DFT results

Formula & System & Functional & Remark & Result \\
\hline
an O vacancy with added F near the interface of Al2O3 on 4H-SiC(0001) & 0.8 Å into the amorphous Al2O3 from interface 1, the Si face, (0001), of 4H-SiC against Al2O3 & TASK & one site in one model; one charge is only metastable; the glass itself may hold the carrier; includes a wider rearrangement of the stack; the same calculation in HSE06 missed its lab check & +1/0 trap level above the valence band edge of 4H-SiC 3.74 eV \\
Si-site vacancy in the interface region of SiO2 on a 4H-SiC(1-100) substrate & d = 0.2 Å into 4H-SiC (interface 2), bonds to 3 C + 1 O & r²SCAN & one site in one model; one charge is only metastable; the same calculation in HSE06 missed its lab check & -2/-3 trap level above the valence band edge of 4H-SiC 2.78 eV; -3/-4 trap level above the valence band edge of 4H-SiC 3.30 eV \\